{"formula": "uncovered (0001) face of ruthenium", "case": "surface Ru atom (bonded to H and 9 Ru; level with the adsorbate-free surface's top heavy atom; one of 4 alike) beside intact adsorbed Hf(NEt2)4, at a coverage of 0.63/nm²", "xc": "RPBE ΔSCF on r2SCAN+rVV10 geometries", "remark": "its lab check passed, but had no case like this", "Ru 3d5/2 BE (vs. EF, one-point calibration to experiment) [eV]": 279.68, "Ru 3d5/2 CLS relative to the substrate component [eV]": -0.32}